dissociative electron capture by GeH(NH2)2 in the gas phase giving GeH(NH2) + NH2⁻ by B2GP-PLYP-D3(BJ)//ωB97X-D3(BJ) (remark: not checked against measurements) → minimum energy thermochemically required for the reaction at 0 K 1.20 eV
the gas-phase dissociative electron attachment e⁻ + CHF2Br → CHF2 + Br⁻ by PBE0-D3(BJ)//ωB97X-D3(BJ) (remark: not checked against measurements) → minimum energy thermochemically required for the reaction at 0 K -0.35 eV
gas-phase dissociative ionization e⁻ + Mo(PhEt)2 → Mo(PhEt)⁺ + PhEt + 2 e⁻, PhEt: ethylbenzene by PBE0-D3(BJ)//ωB97X-D3(BJ) (remark: not checked against measurements) → minimum energy thermochemically required for the reaction at 0 K 9.31 eV
I⁻ production by DEA to gas-phase AsO2I with AsO2 as the neutral fragment by B2GP-PLYP-D3(BJ)//ωB97X-D3(BJ) (remark: not checked against measurements) → minimum energy thermochemically required for the reaction at 0 K -1.35 eV
gas-phase dissociative electron attachment e⁻ + Si(OMe)3(OEt) → Si(OMe)2(OEt) + OCH3⁻ by PBE0-D3(BJ)//ωB97X-D3(BJ) (remark: not checked against measurements) → minimum energy thermochemically required for the reaction at 0 K 3.65 eV
the gas-phase ion-pair formation e⁻ + TeI3 → TeI2⁺ + I⁻ + e⁻ by ωB97M-V//ωB97X-D3(BJ) (remark: not checked against measurements) → minimum energy thermochemically required for the reaction at 0 K 5.74 eV
the gas-phase dissociative electron attachment e⁻ + Re(NMe2) → Re + NMe2⁻ by PBE0-D3(BJ)//ωB97X-D3(BJ) (remark: not checked against measurements) → minimum energy thermochemically required for the reaction at 0 K 1.90 eV
electron-impact fragmentation of TiCl(NH2)3 gas into the positive ion TiCl(NH2)2⁺ and the negative ion NH2⁻ by r2SCAN-D4//ωB97X-D3(BJ) (remark: not checked against measurements) → minimum energy thermochemically required for the reaction at 0 K 10.08 eV
dissociative ionization of gas-phase SiHClBr by electron impact to give SiHBr⁺ + Cl + 2e⁻ by B2GP-PLYP-D3(BJ)//ωB97X-D3(BJ) (remark: not checked against measurements) → minimum energy thermochemically required for the reaction at 0 K 12.22 eV
gas-phase dissociative electron attachment e⁻ + SnMeCl3 → SnMeCl2 + Cl⁻ by ωB97M-V//ωB97X-D3(BJ) (remark: not checked against measurements) → minimum energy thermochemically required for the reaction at 0 K 0.20 eV
O⁻ production by DEA to gas-phase TaOF2 with TaF2 as the neutral fragment by r2SCAN-D4//ωB97X-D3(BJ) (remark: not checked against measurements; a ground state's spin is unsure) → minimum energy thermochemically required for the reaction at 0 K 6.64 eV
gas-phase dissociative electron attachment e⁻ + GeH(NMe2) → GeH⁻ + NMe2 by PBE0-D3(BJ)//ωB97X-D3(BJ) (remark: not checked against measurements) → minimum energy thermochemically required for the reaction at 0 K 2.01 eV
the gas-phase dissociative electron attachment e⁻ + ZrCl(NH2) → ZrCl⁻ + NH2 by B2GP-PLYP-D3(BJ)//ωB97X-D3(BJ) (remark: not checked against measurements; a ground state's spin is unsure; spin-contaminated) → minimum energy thermochemically required for the reaction at 0 K 3.46 eV
dissociative electron ionisation of an isolated GaF3(CO) molecule giving neutral GaF2(CO), F⁺ and 2 outgoing electrons by PBE0-D3(BJ)//ωB97X-D3(BJ) (remark: not checked against measurements) → minimum energy thermochemically required for the reaction at 0 K 22.68 eV
the gas-phase ion-pair formation e⁻ + Li(Me-amd) → Li⁺ + Me-amd⁻ + e⁻, Me-amd: N,N'-dimethylacetamidinato by r2SCAN-D4//ωB97X-D3(BJ) (remark: not checked against measurements) → minimum energy thermochemically required for the reaction at 0 K 7.35 eV
gas-phase dissociative ionization e⁻ + Ru(dmbd)(CO)2 → Ru(CO)2⁺ + dmbd + 2 e⁻, dmbd: 2,3-dimethylbutadiene by B2GP-PLYP-D3(BJ)//ωB97X-D3(BJ) (remark: not checked against measurements) → minimum energy thermochemically required for the reaction at 0 K 10.75 eV
gas-phase dissociative ionization e⁻ + TaF4(OtBu) → TaF3(OtBu) + F⁺ + 2 e⁻ by B2GP-PLYP-D3(BJ)//ωB97X-D3(BJ) (remark: not checked against measurements) → minimum energy thermochemically required for the reaction at 0 K 23.50 eV
the gas-phase dissociative electron attachment e⁻ + GeF4(NH3) → GeF3(NH3) + F⁻ by r2SCAN-D4//ωB97X-D3(BJ) (remark: not checked against measurements) → minimum energy thermochemically required for the reaction at 0 K 1.97 eV
formation of the SiFCl2⁺/F⁻ ion pair in electron collisions with free SiF2Cl2 molecules by r2SCAN-D4//ωB97X-D3(BJ) (remark: not checked against measurements) → minimum energy thermochemically required for the reaction at 0 K 11.58 eV
Cl⁻ production by DEA to gas-phase SnCl4(PH3) with SnCl3(PH3) as the neutral fragment by B2GP-PLYP-D3(BJ)//ωB97X-D3(BJ) (remark: not checked against measurements) → minimum energy thermochemically required for the reaction at 0 K -0.12 eV
gas-phase dissociative electron attachment e⁻ + Ta(O)H(OiPr)2 → Ta(O)H(OiPr) + OiPr⁻ by ωB97M-V//ωB97X-D3(BJ) (remark: not checked against measurements) → minimum energy thermochemically required for the reaction at 0 K 3.70 eV
dissociative electron ionisation of an isolated TiF2 molecule giving neutral TiF, F⁺ and 2 outgoing electrons by PBE0-D3(BJ)//ωB97X-D3(BJ) (remark: not checked against measurements) → minimum energy thermochemically required for the reaction at 0 K 23.69 eV
the gas-phase dissociative ionization e⁻ + SnMe3(SiH3) → SnMe2(SiH3)⁺ + CH3 + 2 e⁻ by CCSD(T)//ωB97X-D3(BJ) (remark: not checked against measurements) → minimum energy thermochemically required for the reaction at 0 K 9.39 eV
formation of the Mn(CO)3⁺/I⁻ ion pair in electron collisions with free MnI(CO)3 molecules by r2SCAN-D4//ωB97X-D3(BJ) (remark: not checked against measurements; a ground state's spin is unsure) → minimum energy thermochemically required for the reaction at 0 K 7.39 eV
gas-phase dissociative ionization e⁻ + AlMe3(PH3) → AlMe2(PH3) + CH3⁺ + 2 e⁻ by CCSD(T)//ωB97X-D3(BJ) (remark: not checked against measurements) → minimum energy thermochemically required for the reaction at 0 K 13.35 eV
the gas-phase dissociative electron attachment e⁻ + CF2=CFCH=CH2 → CH2CCFCF2⁻ + H, parent molecule: 1,1,2-trifluoro-1,3-butadiene by PBE0-D3(BJ)//ωB97X-D3(BJ) (remark: not checked against measurements) → minimum energy thermochemically required for the reaction at 0 K 3.03 eV
gas-phase dissociative electron attachment e⁻ + SnH(OMe)2 → SnH(OMe)⁻ + OCH3 by ωB97M-V//ωB97X-D3(BJ) (remark: not checked against measurements) → minimum energy thermochemically required for the reaction at 0 K 0.82 eV
gas-phase dissociative ionization e⁻ + BCl(NMe3) → BCl + NMe3⁺ + 2 e⁻ by PBE0-D3(BJ)//ωB97X-D3(BJ) (remark: not checked against measurements) → minimum energy thermochemically required for the reaction at 0 K 8.19 eV
gas-phase ion-pair formation e⁻ + SiH3(CH2Ph) → SiH2(CH2Ph)⁺ (rearranged) + H⁻ + e⁻ by r2SCAN-D4//ωB97X-D3(BJ) (remark: not checked against measurements) → minimum energy thermochemically required for the reaction at 0 K 9.48 eV
the gas-phase dissociative electron attachment e⁻ + NMe2Pr → CH3NCH2CH2CH3⁻ + CH3, parent molecule: N,N-dimethylpropylamine by PBE0-D3(BJ)//ωB97X-D3(BJ) (remark: not checked against measurements) → minimum energy thermochemically required for the reaction at 0 K 2.59 eV
gas-phase ion-pair formation e⁻ + SiH3(CH2Ph) → SiH3⁻ + CH2Ph⁺ + e⁻ by PBE0-D3(BJ)//ωB97X-D3(BJ) (remark: not checked against measurements) → minimum energy thermochemically required for the reaction at 0 K 9.00 eV
SiH3⁺ + SH + 2e⁻ channel in electron ionization of gas-phase SiH3(SH) by CCSD(T)//ωB97X-D3(BJ) (remark: not checked against measurements) → minimum energy thermochemically required for the reaction at 0 K 11.79 eV